First-principles data

According to DFT (r2SCAN), half-Heusler ZrCoSb [F-43m] has a number of 4d electrons per zirconium atom in filled states of 3.2, an occupied Zr 4d band centre relative to the VBM of -1.90 eV, a number of 3d electrons per cobalt atom in filled states of 8.1, an occupied Co 3d band centre relative to the VBM of -1.10 eV, a number of 5s electrons per antimony atom in filled states of 1.5 and an occupied Sb 5s band centre relative to the VBM of -9.82 eV. According to r2SCAN+rVV10, Ag₃Te₂ [P4̄2₁m] has a number of 4d electrons per silver atom in filled states of 9.8, a barycentre of the filled part of the Ag 4d band referenced to the Fermi energy of -4.40 eV, a number of 5s electrons per tellurium atom in filled states of 1.9, a barycentre of the filled part of the Te 5s band referenced to the Fermi energy of -11.39 eV, a number of 5p electrons per tellurium atom in filled states of 4.6 and a barycentre of the filled part of the Te 5p band referenced to the Fermi energy of -2.76 eV. At the DFT (r2SCAN) level, PdCrTiO6 [P42nm] shows a number of 4d electrons per palladium atom in filled states of 7.8, an occupied Pd 4d band centre relative to the VBM of -4.38 eV, a number of 3d electrons per chromium atom in filled states of 3.9, an occupied Cr 3d band centre relative to the VBM of -3.26 eV, a number of 3d electrons per titanium atom in filled states of 1.9 and an occupied Ti 3d band centre relative to the VBM of -4.18 eV. At the DFT (r2SCAN) level, Ta₃W [Pm3̄n] shows a number of 5d electrons per tantalum atom in filled states of 4.0, a barycentre of the filled part of the Ta 5d band referenced to the Fermi energy of -1.98 eV, a number of 5d electrons per tungsten atom in filled states of 5.0 and a barycentre of the filled part of the W 5d band referenced to the Fermi energy of -1.93 eV.